Simulation summary

bare TiN (100) substrate, N atom (bonded to 2 C and Zr, and to Ti of the surface; N-C 1.46 to 1.47 Å, N-Zr 2.33 Å, N-surface Ti 2.26 Å; one of 2 alike) of intact adsorbed ZrCp(NMe2)3, 0.86 nm⁻² coverage by PBEsol ΔSCF on r2SCAN+rVV10 geometries (remark: not checked against measurements; the hole is probably overscreened in this small cell) => core-level N 1s binding-energy shift (relative to N bonded to 2 C and Zr in gaseous ZrCp(NMe2)3, a mean over 3 such atoms, after adding the adsorbate-free surface's work function) -1.02 eV
Ru(CH2CHCHCH2)(PhEt) adsorbed on Ru(0001) precovered with 7.5 NH per nm², 1.59 nm² cell, PhEt: ethylbenzene by optB88-vdW//rev-vdW-DF2 (remark: the same calculation in rev-vdW-DF2 missed its lab check on clean surfaces; an adsorbate's ring lies on the surface, and has nearly left its metal; a bond is so stretched that an adsorbate may be little more than its pieces; the layer has a lower arrangement that the search missed) => E_ads − E_ads(clean surface), positive if weaker 1.91 eV
zinc-blende InP (F-43m), Re on In's site, net spin 2 μB at charge +2 and 1 μB at charge +1 by HSE06 (remark: such values missed their lab check) => emission linewidth at 0 K for electron capture by the +2 charge state 0.12 eV
glassy In2O3, In atom (neighbours O at 2.14, 2.14, 2.16, 2.18 and 2.34 Å; H at 2.04 Å; nearest metal In at 3.14 Å; 2.04 Å from the defect) at an O vacancy holding one H (charge +1; as H on metal; the missing O was bonded to 4 In; nearest metals In at 2.2 Å, In at 2.3 Å, In at 2.3 Å, In at 2.6 Å and In at 3.9 Å) by r2SCAN (remark: not checked against measurements; a learned potential made the glass; without the cell's charged background, about 0.2 eV higher per unit of positive charge; with the core hole its sign may differ) => initial-state contribution to the In 1s binding energy shift from the average over In atoms in the defect-free film 0.28 eV, initial-state In 1s core-level binding energy shift relative to the same atom in the defect-free structure 0.30 eV
initially bare α-Al2O3(1-102), after replacing 1.6 O per nm² by S, reaction O(surface) + H2S(g) → S(surface) + H2O(g), 1.22 nm² surface cell by RPA@PBEsol//r2SCAN+rVV10 (remark: not checked against measurements) => mean reaction energy between zero coverage and this coverage 0.70 eV
bare W(100), one impact of a neutral 25 eV He atom, incident along the normal, on a line that passes 1.45 Å from W at the top and 1.70 Å from W at the top, slab at 0 K, at the moment of the greatest force on the projectile by r2SCAN molecular dynamics (remark: one trajectory, not a mean) => force on the incident particle 63.1 eV/Å, rNN(projectile–W) 1.09 Å, projectile depth below the topmost host atom (negative if above) 0.76 Å, kinetic energy E_kin of the bombarding particle 5.48 eV
Ge(100)-(2×1) fully covered by OH–Ge–Ge–H dimers, all oriented the same way within the row, etch step (*Ge)2(*GeH)Ge(OH) + H2O(g) → (*Ge)2Ge(OH)2 + *GeH2 (H2O breaking the Ge-Ge dimer bond), Ge centre, initial d(Ge–O) = 1.80 Å, d(Ge–Ge) = 2.44, 2.45, 2.51 Å, breaking the bond initially 2.51 Å long, 1.28 nm² cell by r2SCAN+rVV10 (remark: its k-points omit Γ, so the gap may be too wide) => position of the slab's highest filled level prior to reaction, with the vacuum level set to zero -5.08 eV, vacuum-aligned LUMO level of the starting slab -3.68 eV
wurtzite ZnO (P63mc), oxygen vacancy defect adjacent to sulfur substituting for oxygen, spin state with total moment 0 μB for defect charge +2 and 1 μB for defect charge +1, metastable form of the defect at charge +1 by r2SCAN (remark: one charge is never the lowest (negative U); such barriers missed their lab check, and real ones can be far lower) => ΔEb for hole capture, q = +1 (classical, from potential energy curves along the configuration coordinate) 0.01 eV
monoclinic ZrO2 (P21/c), Cd on Zr's site, charge -1, spin 1/2, about C1 symmetry, nucleus: Zr with 7 O at 2.06 to 2.29 Å, 2.15 Å from the atom with the most spin by DD-PBE0 on HSE06 geometries (remark: this charge is never the stable one; the isotropic part lacks core polarization) => axial hyperfine parameter b of ⁹¹Zr (defined by A∥ = a + 2b) 0.57 MHz
monoclinic HfO2 (P21/c), N on O's site next to Ta on Hf's site, on the O site with 3 Hf neighbours at a mean 2.08 Å, net spin 1 μB at charge +3 and 0 μB at charge +2, in a metastable form at charge +2 by r2SCAN (remark: one charge is never the lowest (negative U); the pair isn't bound at some charges; such values missed their lab check) => reorganization energy in charge state +3, from the optimized geometry of charge state +2 1.17 eV, Huang–Rhys factor on the q = +3 potential energy surface, starting from the q = +2 structure 32, effective phonon energy at charge +3, +3/+2 configuration coordinate 32 meV, reorganization energy in charge state +2, from the optimized geometry of charge state +3 1.21 eV, Huang–Rhys factor on the q = +2 potential energy surface, starting from the q = +3 structure 33, effective phonon energy at charge +2, +3/+2 configuration coordinate 31 meV
amorphous In-Ga oxide (In:Ga = 3:1), O atom (bonded to 3 In; 3.38 Å from the defect) at an O vacancy (charge +2; the missing O was bonded to 3 In; nearest metals In at 2.4 Å, In at 2.6 Å, In at 2.8 Å, In at 2.8 Å and Ga at 2.9 Å) by LAK on r2SCAN geometries (remark: such values missed their lab check; a learned potential made the glass) => ¹⁷O quadrupolar coupling constant C_Q 4.16 MHz
non-crystalline In-Ga oxide of metal composition In:Ga = 1:2, O atom (bonded to 1 In and 2 Ga; 3.40 Å from the defect) at an O vacancy (charge +2; the missing O was bonded to 1 In and 2 Ga; nearest metals Ga at 2.0 Å, Ga at 2.1 Å, In at 2.2 Å, Ga at 3.3 Å and Ga at 3.5 Å) by LAK on r2SCAN geometries (remark: such values missed their lab check; a learned potential made the glass) => ¹⁷O quadrupolar coupling constant C_Q 5.32 MHz
the reaction SiClN(C(CH3)(NCH(CH3)2))(CH(CH3)2)* → SiN(C(CH3)(NCH(CH3)2))(CH(CH3)2)* + Cl* on Co/Si-terminated CoSi2(110) by harmonic transition-state theory on rev-vdW-DF2 (remark: this method missed its lab check on barriers; an earlier saddle may be higher; no saddle was found on the path) => log10 k_fwd (s⁻¹) at 200 °C 8.5, log10 k_fwd (s⁻¹) at 300 °C 9.5, log10 k_fwd (s⁻¹) at 400 °C 10.2, log10 of the backward rate constant in site⁻¹ s⁻¹ at 300 °C and unit coverages 4.2
homogeneous gas reaction TaBr5 + SiHCl → Ta(SiHBrCl)Br4 (bond insertion) by r2SCAN-D4//ωB97X-D3(BJ) (remark: the same calculation in ωB97M-V missed its lab check on transition metals' reaction enthalpies; the bond is only partly broken in the product) => molar reaction enthalpy ΔrH at T = 298 K -183.7 kJ mol⁻¹
H_i defect in amorphous In-Zn oxide, cation ratio In:Zn = 1:5, averaged across sites by DD-PBE0 + transition-state theory with r2SCAN prefactors (remark: a learned potential made the glass; not checked against measurements; only 8 of 24 sites gave a value; a larger cell would probably lower r2SCAN's barrier at most sites) => log₁₀ Γ (Γ in s⁻¹), minimum-barrier hop from metal-bonded H to hydroxyl, charge -1, T = 100 °C -0.6
hydroxylated α-cristobalite SiO2(101) (single silanols, 4.9 OH/nm²), reaction O-GaMe2* + OH → O-GaMe(CH2)* + H2O (hydrogen abstraction by a radical; following O-H* + GaMe3 → O-GaMe2* + CH4; the grafted Ga is bonded to one O and one OH of the surface), 1.63 nm² supercell by r2SCAN+rVV10 (remark: the saddle may be that of another motion) => outward dipole moment of the cell at the transition state relative to the unreacted surface -0.09 e Å